DFT results

In5P2As2Sb (#5)
functional: GFN1-xTB (tight binding)
mean atomic volume: 28 Å^3/atom